Simulation summary

crystal, space group, theory, mixing energy relative to Cs3Sb2I9 and Cs3As2I9 in the P-3m1 structure [meV/atom]
Cs3SbAsI9, P3m1, PBE, -1.244